LDA gives wurtzite AlN with 16.7% Sc on the cation sublattice ((0001) film, ε$_{xx}$ = ε$_{yy}$ = +3%, single SQS cell (Al$_{40}$Sc$_8$N$_{48}$)) (remark: not checked against measurements) a unit-cell parameter a of 3.258 Å and a unit-cell edge c of 4.786 Å.